{"compound": "CaPtAl4", "space_group": "Cmcm", "system": "(110) surface, 8.1 Å film", "method": "vdW-DF-cx", "remark": "doubtful: it includes the strain energy of another functional's geometry", "surface energy [J/m²]": 1.47}
{"compound": "Zr-Zn-Ga-Al compound Zr₂Zn₂GaAl", "space_group": "P6̄m2", "method": "PET-MAD-S 1.6 (machine-learned potential)", "bulk elastic modulus [GPa]": 104}
{"compound": "CaF2-type NiSi₂", "system": "Cd_Si, 1 of 32 replaced", "method": "optB88-vdW", "remark": "doubtful", "density of states N(E) averaged over approximately EF ± 0.4 eV [states/eV per atom]": 0.305}
{"compound": "MnFe2PdNi2", "space_group": "P4/mmm", "system": "(110) surface, 7.4 Å film", "method": "SevenNet-0 (machine-learned potential)", "surface energy [J/m²]": 1.52}
{"compound": "HfRuNiSi₂ (hafnium ruthenium nickel silicide)", "space_group": "I4̄m2", "system": "Ru_Hf[0], cell size N_atoms = 25", "method": "BLYP", "density of states N(E) averaged over approximately EF ± 0.4 eV [states/eV per atom]": 0.520}
{"compound": "Zr-Cu-Ga compound Zr₄CuGa", "space_group": "P4/mcc", "system": "(101) surface plane, 4.1 Å thick film", "method": "r²SCAN+rVV10", "WF [eV]": 3.66}
{"compound": "HfTiS4", "space_group": "P21/m", "system": "neutral S vacancy (next to 3 Ti), 36-atom cell, from the pure elements", "method": "rVV10", "formation enthalpy [eV]": 2.01}
{"compound": "Sr₄P₂ClBr", "space_group": "P2/m", "method": "PET-OMAD-S (machine-learned potential)", "enthalpy of formation [eV/atom]": -1.67}